formula, space group, case, theory, remark, result
Rh(111) with no preadsorbed species, -, "band of the symmetric Rh-C stretch of CH bonded to two C and Rh (mixed with the skeletal bend at CH bonded to two C and Rh; 2 modes per cell) at the reacting site after the step RuCp2 → Ru(C5H5)* + C5H5*, in-plane cell area of 1.0 nm²", PBEsol, the product may have lower forms, mean length of the stretching bonds 2.157 Å
NiSi, "Pnma, #62", "Ga-O pair (Ga on Si's site and O off-centre on a vacant Ni site), MnP-type lattice, 96-site simulation cell, pair at r = 2.95 Å, nominal site separation 2.26 Å, coordination shells share no host atoms, 3 Si around O", PBEsol on rescaled r²SCAN geometries, not checked against measurements; may include binding to the vacancy beside O, binding energy (positive if they attract) 0.183 eV
HfZrO4, "P-1, #2", "interstitial Cr atom (Cr_i), atomically ordered alloy, each species in equilibrium with its pure elemental phase", HSE06, a lower state may be missing; a hybrid suits this metal reservoir poorly; not checked against measurements, formation energy with Fermi level at valence band top (charge 0) 3.94 eV; formation energy with Fermi level at valence band top (charge -1) 9.06 eV
amorphous In-Ga-Zn oxide (In:Ga:Zn = 10:1:1), -, "O atom (neighbours In at 2.13 Å (which has 5 O), In at 2.14 Å (5 O), In at 2.29 Å (5 O), In at 2.29 Å (5 O); 2.79 Å from the defect) at an O vacancy (charge +2; the missing O was bonded to 3 In and 1 Zn; nearest metals In at 2.0 Å, Zn at 2.2 Å, In at 2.2 Å, In at 2.9 Å and Zn at 3.1 Å), 1 eV broadening, energy scale calibrated to ZnO's measured peak", LAK with a full core hole on r²SCAN geometries, such values missed their lab check; a learned potential made the glass; includes a lasting rearrangement of the glass, onset of the O K-edge absorption (where the cross-section reaches 0.25 Mb) 531.65 eV; centroid of the O K-edge absorption (over 528 to 548 eV) 538.11 eV; peak energy of the O K-edge absorption (1st of 3 peaks) 533.2 eV; peak energy of the O K-edge absorption (2nd of 3 peaks) 535.9 eV; peak energy of the O K-edge absorption (3rd of 3 peaks) 540.9 eV
Ru(CO)5* → Ru(CO)4* + CO* on Ru(0001) precovered with 5.0 O atoms/nm², -, in-plane cell area 1.59 nm², rev-vdW-DF2, this method missed its lab check on clean surfaces' barriers; a ligand is bound by another atom than usual; an adsorbed state may be short-lived, activation barrier from the adsorbed reactant 0.01 eV
GeSe2 (amorphous), -, "one N2 molecule, diffusion bottleneck in a single cell, its center 2.4 Å from the closest atom of the guest-free glass, closest contact d(N–Se) = 2.90 Å", transition-state theory on r²SCAN+rVV10, "not checked against measurements; a learned potential made the glass; the top is approximate, as no saddle converged; uncertain by an order of magnitude or more; a real film may be far more permeable", "log10 of the permeability in mol/(m s Pa) (that cell's, dilute gas, 25 °C) -30.6; log10 of the permeability in mol/(m s Pa) (that cell's, dilute gas, 200 °C) -24.8; log10 of the permeability in mol/(m s Pa) (that cell's, dilute gas, 400 °C) -21.8"
amorphous In-Ga-Zn-O (In:Ga:Zn = 2:3:1), -, "O atom (bonded to 1 In and 2 Ga; 3.06 Å from the defect) at an O vacancy (charge +2; the missing O was bonded to 2 Ga and 1 Zn; nearest metals Ga at 2.0 Å, Zn at 2.1 Å, Zn at 2.7 Å, Ga at 3.2 Å and Ga at 3.2 Å)", LAK on r²SCAN geometries, such values missed their lab check; a learned potential made the glass; includes a lasting rearrangement of the glass, quadrupole coupling C_Q of ¹⁷O -3.93 MHz
a CuInP2S6-type monolayer of CuLaP2Se6, -, "in a form with the mobile ion in the middle plane, moved towards the other metal, on the polar form's lattice", r2SCAN, not checked against measurements, energy relative to the polar form 125.20 meV per 10-atom cell